Crystal & Space group & Method & Result \\
\hline
monoclinic Hg$_{4}$O$_{2}$BrF & Cc, monoclinic & HSE06 & calculated VBM–CBM gap 2.73 eV \\
cubic Na3SbSe4 & I-43m & r2SCAN+rVV10 & calculated E$_{g}$^dir 1.36 eV \\
monoclinic NH$_{4}$PCl$_{4}$ & P2$_{1}$, monoclinic & PBE+D3 & formation energy -0.70 eV atom⁻¹ \\
rhombohedral ZrMnCuBe$_{3}$ intermetallic & R3m, rhombohedral & r²SCAN & formation energy -0.18 eV atom⁻¹ \\
triclinic iron tungsten oxide (FeWO$_{4}$) & P$\bar{1}$, triclinic & r2SCAN+U & magnetization M 0.67 μB/atom \\
rhombohedral lithium tantalum niobium oxide (Li$_{2}$TaNbO$_{6}$) & R3, rhombohedral & PBE & magnetization M 0.00 μB/atom \\
CeIr2GaSi & P4/nmm & PBE & magnetization M 0.00 μB/atom \\
monoclinic La$_{2}$BrCl$_{2}$ & C2/m, monoclinic & r²SCAN & calculated VBM–CBM gap 0.44 eV \\